Computed values

Compound; System; Method; Remark; Potential energy (relative to the slab at rest and the projectile far away) [eV]
adsorbate-free monoclinic HfO2(-111); one impact of a neutral 50 eV Kr atom, incidence along the normal, b = 1.69 Å to O at the top and b = 0.10 Å to Hf at depth 0.9 Å below the top, aimed 0.1 Å from the highest Hf atom, slab at 0 K, when the force on the projectile is greatest; PBEsol on r2SCAN geometries; "not checked against measurements; one trajectory, not a mean"; 34.59